- K₃MoO₃ in R-3, no. 148: DFT-r2SCAN magnetic moment per atom 0.00 μ_B/atom